optB88-vdW//r²SCAN+rVV10 predicts that the reaction C4H7O2* + H2O → nPrCOOH + OH* at a full inhibitor layer of butanoic acid (bound by nPrCOOH + OH* → C4H7O2* + H2O; 5.0 per nm²) on amorphous HfO2 surface with an OH density of 6.7 nm⁻² (1.19 nm² cell) (remark: r2SCAN+rVV10 missed its lab check on layers' densities and losses; one patch of a glass that a learned potential made) has a reaction energy (from the separated reactants to the separated products) of 1.32 eV.